First-principles data

triclinic C<sub>6</sub>Al<sub>2</sub>Cl<sub>10</sub>N<sub>2</sub>S<sub>4</sub> in P-1, triclinic, at a pressure of 1 GPa; r2SCAN+D4 (remark: doubtful); harmonic average of the effective mass of holes over crystal directions 2.971 m0
orthorhombic Ag<sub>2</sub>MgGeS<sub>2</sub>Se<sub>2</sub> in Fmm2, orthorhombic; r²SCAN (remark: doubtful); harmonic average of the effective mass of holes over crystal directions 0.395 m0
Pb₃STeSe in C2/m, (100)-plane biaxial strain: +2.4%; r2SCAN+rVV10 (remark: doubtful); harmonic average of the effective mass of holes over crystal directions 0.145 m0
orthorhombic Zn<sub>5</sub>CdGeO<sub>8</sub> in Immm, orthorhombic, fixed Zn<sub>5</sub>CdSnO<sub>8</sub> cell; PBEsol (remark: doubtful); harmonic average of the effective mass of holes over crystal directions 0.799 m0
monoclinic yttrium oxide in C2/m, monoclinic, (010) in-plane biaxial strain of +3%; PBEsol; harmonic average of the effective mass of holes over crystal directions 1.295 m0; strain energy 18.75 meV atom⁻¹; mean in-plane stress σ<sub>∥</sub> (positive = tensile) 7.521 GPa
orthorhombic K<sub>2</sub>SnHfSe<sub>4</sub> in Imma, orthorhombic; rSCAN; harmonic average of the effective mass of holes over crystal directions 0.284 m0
tetragonal KAlSe<sub>2</sub> in I4/mcm, tetragonal, (001) in-plane biaxial strain of -2.4%; HLE17 (remark: doubtful); harmonic average of the effective mass of holes over crystal directions 1.416 m0
rhombohedral SrPbCl<sub>6</sub> in R-3m, rhombohedral; r2SCAN+rVV10 (remark: doubtful); harmonic average of the effective mass of holes over crystal directions 0.887 m0
Li2CdSnS4 in I-42m; vdW-DF3-opt2; harmonic average of the effective mass of holes over crystal directions 0.556 m0
monoclinic C<sub>5</sub>FeO<sub>5</sub> in C2/c, monoclinic, at a pressure of 6 GPa; SOGGA (remark: doubtful); harmonic average of the effective mass of holes over crystal directions 3.143 m0
orthorhombic PbH<sub>3</sub>BrClF in Pnma, orthorhombic; r2SCAN+rVV10; harmonic average of the effective mass of holes over crystal directions 2.514 m0
AlGaS2Te in Pmm2, +3% shear strain between [100] and [001]; r²SCAN; harmonic average of the effective mass of holes over crystal directions 1.963 m0; strain energy 1.750 meV atom⁻¹; shear stress 0.729 GPa
MoCl6 in P-31m; r2SCAN+D3(BJ); harmonic average of the effective mass of holes over crystal directions 1.865 m0
triclinic C<sub>6</sub>H<sub>8</sub>I<sub>4</sub>Hg<sub>2</sub>N<sub>2</sub> in P-1, triclinic; r2SCAN+D3(BJ) (remark: doubtful); harmonic average of the effective mass of holes over crystal directions 1.417 m0
TiSn3S7Se in R3m, +1% uniaxial strain along [0001]; WC (remark: doubtful); harmonic average of the effective mass of holes over crystal directions 0.921 m0
orthorhombic Rb<sub>2</sub>GeClBr<sub>3</sub> in Immm, orthorhombic; WC; harmonic average of the effective mass of holes over crystal directions 0.162 m0
C4H8N10O8 in P-1, at 1.5 GPa; TASK (remark: doubtful); harmonic average of the effective mass of holes over crystal directions 5.017 m0
tetragonal Sr<sub>3</sub>Ge<sub>2</sub>O<sub>7</sub> in I4/mmm, tetragonal; PBEsol; harmonic average of the effective mass of holes over crystal directions 1.355 m0
monoclinic Sc<sub>3</sub>GaAl<sub>4</sub>N<sub>8</sub> in Cm, monoclinic, (010) in-plane biaxial strain of +1%; PBEsol (remark: doubtful); harmonic average of the effective mass of holes over crystal directions 3.580 m0
monoclinic BaTiS<sub>4</sub> in C2/c, monoclinic, (100) in-plane biaxial strain of +1%; r²SCAN (remark: doubtful); harmonic average of the effective mass of holes over crystal directions 1.159 m0
Cs5AgAs2 in R-3m; WC; harmonic average of the effective mass of holes over crystal directions 0.699 m0; Voigt–Reuss–Hill shear modulus 6.63 GPa; Young's modulus (Voigt–Reuss–Hill average) 17.70 GPa; elastic stiffness constant C<sub>11</sub> 32.19 GPa; elastic stiffness constant C<sub>12</sub> 16.18 GPa
rhombohedral CsBiS<sub>2</sub> in R3m, rhombohedral; WC; harmonic average of the effective mass of holes over crystal directions 1.393 m0
scheelite strontium tungstate in I4<sub>1</sub>/a, tetragonal; r²SCAN; harmonic average of the effective mass of holes over crystal directions 2.510 m0
cubic double perovskite strontium aluminum niobate, (111) in-plane biaxial strain of +1.5%; HSE06 (remark: doubtful: the result may have an error that comes from the set-up or the analysis); harmonic average of the effective mass of holes over crystal directions 1.208 m0
monoclinic AlB<sub>2</sub>N<sub>3</sub> in Cm, monoclinic, at a pressure of 1.5 GPa; r2SCAN+rVV10 (remark: doubtful); harmonic average of the effective mass of holes over crystal directions 1.061 m0
ZrPtS4 in P2/m, +0.5% uniaxial strain along [001]; TASK (remark: doubtful); harmonic average of the effective mass of holes over crystal directions 1.027 m0
chalcopyrite magnesium germanium arsenide; AK13; harmonic average of the effective mass of holes over crystal directions 0.310 m0
triclinic C<sub>4</sub>H<sub>5</sub>N<sub>3</sub>Te in P-1, triclinic; SOGGA11; harmonic average of the effective mass of holes over crystal directions 3.079 m0
tetragonal Zn<sub>3</sub>Se<sub>2</sub>Te in I-4m2, tetragonal; LAK; harmonic average of the effective mass of holes over crystal directions 0.293 m0; median optical transition energy 5.553 eV
monoclinic CuFeBr<sub>2</sub>I<sub>2</sub> in C2, monoclinic; r²SCAN; harmonic average of the effective mass of holes over crystal directions 1.356 m0; maximum site-projected spin moment 3.730 Bohr magnetons
monoclinic SbInO<sub>3</sub> in Cm, monoclinic; OFR2; harmonic average of the effective mass of holes over crystal directions 1.949 m0
monoclinic BaAl<sub>2</sub>ZrO<sub>6</sub> in P2<sub>1</sub>/c, monoclinic; r²SCAN; harmonic average of the effective mass of holes over crystal directions 1.507 m0